Simulation summary

Compound; Space group; System; Method; Remark; E − E(C2/m) [meV/atom]
Mg3ZnO4; R-3m; -; r2SCAN; doubtful: it includes the strain energy of another functional's geometry; 2.92
open-framework Si (Si24); Cmcm; -; optB86b-vdW; -; 31.85
AuIn3; P63/mmc; -; RPBE+D3; doubtful: it includes the strain energy of another functional's geometry; 47.67
Pb2SSe; R-3m; -; PBEsol; -; -1.47
simple cubic Bi; -; -; PBEsol; doubtful: it includes the strain energy of another functional's geometry; 13.04
TiO2; Pnma; -; PBE; -; 12.95
MgZnO2; R-3m; -; revTPSS; doubtful: it includes the strain energy of another functional's geometry; 3.86
rhombohedral InGa; R-3m; -; PET-OMat-S (machine-learned potential); -; -0.15
CuAu-ordered GaAlN2; P-4m2; -; PBEsol; -; -168.6
ilmenite-type LiNbO3; R-3; -; PBEsol; -; -23.74
η2-AlCu; C2/m; started as P-1; MACE-MPA-0 (machine-learned potential); -; 0.00
cubic TaTe2; Pa-3; -; LDA; doubtful: it includes the strain energy of another functional's geometry; 440.0